We ran a collision-limit estimate on PBE0-D3(BJ) with Lindemann falloff on the gas-phase reaction AlH(CH3)I → Al(CH3)I + H (remark: not checked against measurements) and found that its lg(k_upper / s⁻¹) at 300 °C, 100 Pa of N₂ is -13.5.

We ran a collision-limit estimate on ωB97M(2)//PBE0-D3(BJ) with Lindemann falloff on the gas-phase reaction RuOF2 → RuOF + F (remark: not checked against measurements; a ground state's spin is unsure) and found that its lg(k_upper / s⁻¹) at 300 °C, 100 Pa of N₂ is -23.9.

We ran a collision-limit estimate on ωB97M-V//PBE0-D3(BJ) with Lindemann falloff on the gas-phase reaction Al(dmap)Cl2 → AlCl2 + dmap (dmap: 1-dimethylamino-2-propoxide) (remark: not checked against measurements) and found that its lg(k_upper / s⁻¹) at 300 °C, 100 Pa of N₂ is -34.4.

We ran transition-state theory on PBE0-D3(BJ) with Lindemann falloff on the gas-phase reaction Al(MeCp)I2 → AlHI2 + cyclo[C(CH2)CHCHCHCH] (remark: the same calculation in ωB97M-V missed its lab check on main-group rates; the saddle lies below the separated products; a bond opens before this saddle, over an unknown barrier) and found that its lg(k_upper / s⁻¹) at 300 °C, 100 Pa of N₂ is -6.2.

We ran a collision-limit estimate on ωB97M-V//PBE0-D3(BJ) with Lindemann falloff on the gas-phase reaction Al(iPr-amd)Cl2 → AlCl2 + iPr-amd (iPr-amd: N,N'-diisopropylacetamidinate) (remark: not checked against measurements) and found that its lg(k_upper / s⁻¹) at 300 °C, 100 Pa of N₂ is -28.2.

When the gas-phase reaction cyclo[CH(CH2CH3)CH2CH2CH2CH2CH2] → cyclo[CH2CH2CH2CH2CH2CH] + C2H5 is calculated with a collision-limit estimate on ωB97M-V//PBE0-D3(BJ) with Lindemann falloff (remark: not checked against measurements), the lg(k_upper / s⁻¹) at 300 °C, 100 Pa of N₂ is -12.5.

When the gas-phase reaction Al(CH3CH(CH3)O)(C2H5)2 → Al(C2H5)2 + CH3CH(CH3)O is calculated with a collision-limit estimate on ωB97M-V//PBE0-D3(BJ) with Lindemann falloff (remark: not checked against measurements), the lg(k_upper / s⁻¹) at 300 °C, 100 Pa of N₂ is -25.3.

We ran a collision-limit estimate on ωB97M-V//PBE0-D3(BJ) with Lindemann falloff on the gas-phase reaction C6H6 → cyclo[CCHCHCHCHCH] + H (remark: not checked against measurements) and found that its lg(k_upper / s⁻¹) at 300 °C, 100 Pa of N₂ is -25.5.

We ran a collision-limit estimate on PBE0-D3(BJ) with Lindemann falloff on the gas-phase reaction MoBr4 → MoBr3 + Br (remark: not checked against measurements) and found that its lg(k_upper / s⁻¹) at 300 °C, 100 Pa of N₂ is -9.6.

We ran a collision-limit estimate on PBE0-D3(BJ) with Lindemann falloff on the gas-phase reaction Rh(acac)(cod) → Rh(cod) + acac (acac: acetylacetonate, cod: 1,5-cyclooctadiene) (remark: not checked against measurements) and found that its lg(k_upper / s⁻¹) at 300 °C, 100 Pa of N₂ is -15.7.

When the gas-phase reaction MoOI3 → MoOI2 + I is calculated with a collision-limit estimate on PBE0-D3(BJ) with Lindemann falloff (remark: not checked against measurements), the lg(k_upper / s⁻¹) at 300 °C, 100 Pa of N₂ is -4.4.

When the gas-phase reaction BH2OCH(CH2N(CH3)2)(CH3) → BH2OCH(CH2NCH3)(CH3) + CH3 is calculated with a collision-limit estimate on ωB97M(2)//PBE0-D3(BJ) with Lindemann falloff (remark: not checked against measurements), the lg(k_upper / s⁻¹) at 300 °C, 100 Pa of N₂ is -8.6.

We ran a collision-limit estimate on r²SCAN-D4//PBE0-D3(BJ) with Lindemann falloff on the gas-phase reaction RhCl(PF3)2 → Rh(PF3)2 + Cl (remark: not checked against measurements) and found that its lg(k_upper / s⁻¹) at 300 °C, 100 Pa of N₂ is -16.4.

When the gas-phase reaction HMe-amd → CH3NC(CH3)NH + CH3 (HMe-amd: N,N'-dimethylacetamidine) is calculated with a collision-limit estimate on r²SCAN-D4//PBE0-D3(BJ) with Lindemann falloff (remark: not checked against measurements), the lg(k_upper / s⁻¹) at 300 °C, 100 Pa of N₂ is -8.6.

When the gas-phase reaction SiBr3Cl → SiBr3 + Cl is calculated with a collision-limit estimate on ωB97M(2)//PBE0-D3(BJ) with Lindemann falloff (remark: not checked against measurements), the lg(k_upper / s⁻¹) at 300 °C, 100 Pa of N₂ is -23.4.

When the gas-phase reaction cyclo[CH(CH3)CH2CH2CH2CH2] → cyclo[C(CH3)CH2CH2CH2CH2] + H is calculated with a collision-limit estimate on PBE0-D3(BJ) with Lindemann falloff (remark: not checked against measurements), the lg(k_upper / s⁻¹) at 300 °C, 100 Pa of N₂ is -16.4.

We ran a collision-limit estimate on r²SCAN-D4//PBE0-D3(BJ) with Lindemann falloff on the gas-phase reaction Al(MeCp)Cl2 → AlCl2 + MeCp (remark: not checked against measurements) and found that its lg(k_upper / s⁻¹) at 300 °C, 100 Pa of N₂ is -8.6.

When the gas-phase reaction Hdmpd → dmpd + H (Hdmpd: 2,4-dimethyl-1,3-pentadiene, dmpd: 2,4-dimethylpentadienyl) is calculated with a collision-limit estimate on PBE0-D3(BJ) with Lindemann falloff (remark: not checked against measurements), the lg(k_upper / s⁻¹) at 300 °C, 100 Pa of N₂ is -14.3.

We ran a collision-limit estimate on PBE0-D3(BJ) with Lindemann falloff on the gas-phase reaction CoCp(CO)2 → Co(CO)2 + Cp (remark: not checked against measurements) and found that its lg(k_upper / s⁻¹) at 300 °C, 100 Pa of N₂ is -10.4.

We ran a collision-limit estimate on ωB97M(2)//PBE0-D3(BJ) with Lindemann falloff on the gas-phase reaction WOCl3 → WCl3 + O (remark: not checked against measurements) and found that its lg(k_upper / s⁻¹) at 300 °C, 100 Pa of N₂ is -46.2.

When the gas-phase reaction AlH2(iPr-amd) → AlH2(CH3CH(CH3)NC(CH3)NCHCH3) + CH3 (iPr-amd: N,N'-diisopropylacetamidinate) is calculated with a collision-limit estimate on CCSD(T)//PBE0-D3(BJ) with Lindemann falloff (remark: not checked against measurements; a structure keeps a stray imaginary mode), the lg(k_upper / s⁻¹) at 300 °C, 100 Pa of N₂ is -10.2.

When the gas-phase reaction NHCHCHNH → NHCHCHN + H is calculated with a collision-limit estimate on PBE0-D3(BJ) with Lindemann falloff (remark: not checked against measurements), the lg(k_upper / s⁻¹) at 300 °C, 100 Pa of N₂ is -16.5.

When the gas-phase reaction BH2N(C(CH3)(NCH(CH3)2))(CH(CH3)2) → BH2N(C(CH3)(NCH(CH3)2))(CHCH3) + CH3 is calculated with a collision-limit estimate on ωB97M-V//PBE0-D3(BJ) with Lindemann falloff (remark: not checked against measurements), the lg(k_upper / s⁻¹) at 300 °C, 100 Pa of N₂ is -10.5.

When the gas-phase reaction SiCl3N(C(CH3)(NCH3))(CH3) → SiCl3N(C(CH3)(N))(CH3) + CH3 is calculated with a collision-limit estimate on r²SCAN-D4//PBE0-D3(BJ) with Lindemann falloff (remark: not checked against measurements), the lg(k_upper / s⁻¹) at 300 °C, 100 Pa of N₂ is -10.7.